Simulation summary

Calculations on In3Ag2Au3 in P63/mcm with r2SCAN yield a density of states within about 0.4 eV of the Fermi energy of 0.269 states/eV per atom.

With HSE06, we obtain for a neutral tantalum-site vacancy in Mo5Ta3 in Im-3m (32-atom cell) a density of states within about 0.4 eV of the Fermi energy of 0.560 states/eV per atom.

With LDA, we obtain for SnGaY2Ge in Cm a density of states within about 0.4 eV of the Fermi energy of 0.495 states/eV per atom.

Calculations on a substitutional silicon impurity at the gallium site in GaHf3N2 in P63/mmc (12.5% Si) with r²SCAN+SOC yield a density of states within about 0.4 eV of the Fermi energy of 0.311 states/eV per atom.

Calculations on a neutral palladium antisite on the hafnium site in PdFe4Hf in F-43m (24-atom cell) with r²SCAN+rVV10 yield a density of states within about 0.4 eV of the Fermi energy of 0.676 states/eV per atom, a spin polarization near the Fermi level of -53.78 %, a net magnetic moment of the simulation cell (spin only) of 41.3 μ_B and a max. atomic spin moment ms of 2.764 μ_B.

With MS-PBEl, we obtain for MoNi3 in P63/mmc a density of states within about 0.4 eV of the Fermi energy of 1.027 states/eV per atom.

Calculations on Sr2MgZn4Si3 in P-4m2 with r2SCAN yield a density of states within about 0.4 eV of the Fermi energy of 0.232 states/eV per atom.

Calculations on a neutral zinc-site vacancy in AlB2-type Zn2Sc (36-atom cell) with HSE06 yield a density of states within about 0.4 eV of the Fermi energy of 0.508 states/eV per atom.

With OFR2, we obtain for Ag2Pd9Mo in P4/mmm a density of states within about 0.4 eV of the Fermi energy of 0.979 states/eV per atom.

Calculations on a neutral Y vacancy in YFeSi in P4/nmm (24-atom cell) with PBEsol yield a density of states within about 0.4 eV of the Fermi energy of 0.922 states/eV per atom.

Calculations on Pt7Cu in Fm-3m with r2SCAN yield a density of states within about 0.4 eV of the Fermi energy of 1.119 states/eV per atom.

With PBEsol, we obtain for pašavaite (Pb2Pd3Te2) a density of states within about 0.4 eV of the Fermi energy of 0.335 states/eV per atom.

Calculations on a neutral Al-on-La antisite in La3AlO in Pm-3m (40-atom cell) with BEEF-vdW yield a density of states within about 0.4 eV of the Fermi energy of 0.822 states/eV per atom.

With PBEsol, we obtain for NiRhRuTa in Pmmm a density of states within about 0.4 eV of the Fermi energy of 0.832 states/eV per atom.

With r2SCAN, we obtain for a substitutional iron impurity at the tantalum site in TaSi2 (tantalum disilicide) in P3112 (1 in 9) a density of states within about 0.4 eV of the Fermi energy of 0.289 states/eV per atom.

With r2SCAN, we obtain for a substitutional tantalum impurity at the molybdenum site (15-fold site) in NiMo3B3 in Cmcm (1 in 18) a density of states within about 0.4 eV of the Fermi energy of 0.355 states/eV per atom.

Calculations on TaRhGe in Pnma with TASK yield a density of states within about 0.4 eV of the Fermi energy of 0.294 states/eV per atom.

With WC, we obtain for ZrCo4Au in F-43m a density of states within about 0.4 eV of the Fermi energy of 1.280 states/eV per atom, a spin polarization near the Fermi level of -65.39 % and a max. atomic spin moment ms of 1.325 μ_B.

Calculations on a substitutional hafnium impurity at the zirconium site in Pd3ZrGe2 in Pmc21 (1 in 4) with r²SCAN+SOC yield a density of states within about 0.4 eV of the Fermi energy of 0.512 states/eV per atom.

With r²SCAN+SOC, we obtain for a neutral Sb interstitial in NiAu2Sb6 in P-31m (27-atom cell) a density of states within about 0.4 eV of the Fermi energy of 0.480 states/eV per atom.

Calculations on a neutral copper-site vacancy in Cu4ScP2 in P42/mnm (28-atom cell) with HSE06 yield a density of states within about 0.4 eV of the Fermi energy of 0.206 states/eV per atom.

With optB88-vdW, we obtain for a neutral sulfur antisite on the selenium site (site 5 of 7) in Ti2Hf2SSe7 in P3m1 (36-atom cell) a density of states within about 0.4 eV of the Fermi energy of 0.278 states/eV per atom.

With HSE06, we obtain for Ge2Si5C in Cm a density of states within about 0.4 eV of the Fermi energy of 0.022 states/eV per atom.

With r2SCAN, we obtain for a neutral platinum-site vacancy (next to 6 Al and 3 Hf) in AlPtHf in P31m (27-atom cell) a density of states within about 0.4 eV of the Fermi energy of 0.433 states/eV per atom.

Calculations on Zr3Ti3Ge2P in P-62m with HSE06 yield a density of states within about 0.4 eV of the Fermi energy of 0.284 states/eV per atom.

Calculations on a neutral Pt vacancy in ScPtPd2 in P4/mmm (32-atom cell) with BEEF-vdW yield a density of states within about 0.4 eV of the Fermi energy of 0.642 states/eV per atom.

With rMS-RPBEl, we obtain for a neutral silicon-site vacancy (6-fold site) in Sc3Si5 in P31m (24-atom cell) a density of states within about 0.4 eV of the Fermi energy of 0.344 states/eV per atom.

With PBEsol, we obtain for a substitutional germanium impurity at the tin site (site 1 of 3) in Sn3Si11C2 in P3m1 (1 in 9) a density of states within about 0.4 eV of the Fermi energy of 0.136 states/eV per atom.

With r2SCAN, we obtain for a substitutional nickel impurity at the germanium site in Cu2Sb-type manganese aluminum germanide in P4/nmm (12.5% Ni) a density of states within about 0.4 eV of the Fermi energy of 0.387 states/eV per atom, a spin polarization near the Fermi level of -0.27 %, a net magnetic moment of the simulation cell (spin only) of 18.34 μ_B and a max. atomic spin moment ms of 2.523 μ_B.

With rVV10, we obtain for a neutral tungsten-site vacancy (5-fold site) in W2Ta2S7Te in P1 (24-atom cell) (remark: doubtful: it relaxed to a cell whose proportions differ from the given one's by over 8%) a density of states within about 0.4 eV of the Fermi energy of 0.396 states/eV per atom.

Calculations on a substitutional sulfur impurity at the oxygen site (next to 6 Cd) in HgCd4O5 in C2/m (1 in 15) with HSE06 yield a density of states within about 0.4 eV of the Fermi energy of 0.086 states/eV per atom.

With r2SCAN, we obtain for a neutral manganese-site vacancy in MnCu2SbS4 in I-42m (32-atom cell) a density of states within about 0.4 eV of the Fermi energy of 0.234 states/eV per atom, a spin polarization near the Fermi level of 8.44 %, a net magnetic moment of the simulation cell (spin only) of 13.44 μ_B and a max. atomic spin moment ms of 4.302 μ_B.